First-principles data

Calculations on an O atom (bonded to 2 In and 1 Ga at 1.90 to 2.12 Å) in reduced-density amorphous InGaZnO4 (ρ = 4.75 g cm⁻³) (quenched, defect-free, sample ID 4) with r²SCAN with semicore states (remark: such values missed their lab check; a learned potential made the glass) yield a ¹⁷O quadrupolar coupling constant C_Q of 5.67 MHz.